Computed values

B2GP-PLYP-D3(BJ)//ωB97X-D3(BJ) gives the gas-phase dissociative electron attachment e⁻ + GeMeBr2 → GeMeBr + Br⁻ (remark: not checked against measurements) a reaction threshold energy from thermochemistry at 0 K of -1.15 eV.

r2SCAN meta-GGA gives Cl at the Cu(111)/α-Al2O3(0001) coincidence interface with Al-terminated α-Al2O3 (substituting on the most compressed Cu site, one solute atom per 0.72 nm², matched at 13:4 surface cells, rotated by 13.9°, Al2O3 strained by -4.2% and -4.2%) (remark: not checked against measurements; an idealized interface, with no sites tried inside the Al2O3; the cell's two interfaces act on each other across the thin layer; the solute relaxes over 1 Å off that site) a dopant or impurity segregation energy, bulk Cu substitutional site as zero (negative if trapped) of -1.25 eV.

HISS predicts that an O dangling bond (back-bonded to two Hf atoms) with added H near the amorphous HfO2/monolayer WSe2 interface (1.1 Å into the amorphous HfO2 from interface 1) (remark: one site in one model; shallow levels aren't counted; a lower structure may be missing) has a most stable charge state from VBM to CBM of ML WSe2 of 0.00 e.

rev-vdW-DF2 on r2SCAN+rVV10 geometries predicts that the reaction Hf-N + H2O → Hf-OH + H-N of one molecule with one Hf-N bond in amorphous Hf2Si2O5N2 network (at one 2.08 Å bond picked as typical, with the attacked Hf bonded to 5 O and 2 N, and the leaving N to 1 Si and 2 Hf at angles of 106° and 122° to the bond) (remark: the same calculation in r2SCAN+rVV10 missed its lab check on reaction energies; a learned potential made the glass; other bonds change too; the search is unsure in glasses with a metal; the attacked bond doesn't fully break) has a ΔE_rxn (vs. free molecule + empty glass, negative = favourable) of 0.36 eV.

RPBE-D3//r2SCAN+rVV10 predicts that ZnEt2 adsorbed on bare rutile SnO2(110) (coverage 0.78 per nm², reacted: split into ZnC2H5 (on O) and C2H5 (on O), 1 Zn-C bond opened) (remark: not checked against measurements; electrons probably enter the slab's conduction band, so it's sensitive to the cell and method; depends on the slab's thickness; other products may be lower) has a reactive adsorption energy relative to the gas-phase molecule (negative = exothermic) of -2.81 eV.

r2SCAN meta-GGA gives a Ga atom (neighbours O at 1.85, 1.93, 1.93, 1.98 and 2.10 Å; nearest metal Ga at 2.83 Å; 5.07 Å from the defect) at an O vacancy holding one H (charge 0; as H on metal; the missing O was bonded to 2 Ga and 1 Zn; nearest metals Ga at 1.8 Å, Ga at 2.1 Å, Zn at 2.4 Å, Ga at 3.6 Å and Ga at 3.6 Å) in a-GaZnO (Ga:Zn = 2:1) (remark: a learned potential made the glass; it may ionize in a larger cell; this form is never the stable one in HSE06) a s-projected atomic spin population (PAW sphere) of 0.007 electrons, a p-orbital spin population in the atom's PAW sphere of 0.002 electrons and a d-orbital spin population in the atom's PAW sphere of 0.001 electrons.

GGA-PBEsol gives ZnO (space group P63mc) (wurtzite structure, in tension along [0001], other stresses relaxed) a true stress σ at a tensile strain of 1% of 1.49 GPa, a true stress σ at a tensile strain of 2.5% of 3.89 GPa, a true stress σ at a tensile strain of 5% of 8.21 GPa, a true stress σ at a tensile strain of 7.5% of 12.9 GPa, a true stress σ at a tensile strain of 10% of 17.6 GPa and a true stress σ at a tensile strain of 12.5% of 22.2 GPa.

optB88-vdW//r2SCAN+rVV10 gives the reaction Ru(EtCp)2 → C14H17Ru* + H* (by C-H scission, on the surface's metal atoms; Ru(EtCp)2 = bis(ethylcyclopentadienyl)ruthenium) at a full inhibitor layer of benzotriazole (bound by benzotriazole → C6H4N3* + ½ H2; 5.0 per nm²), less one molecule per cell, on TiN(100) (clean surface) (1.78 nm² cell) (remark: not checked against measurements; from a constrained structure, not a true saddle) a saddle-point energy relative to the isolated reactants of 2.86 eV, a transition-state energy relative to the adsorbed state of 3.69 eV and an ETS(inhibited) − ETS(uninhibited), each at its best site of 2.65 eV.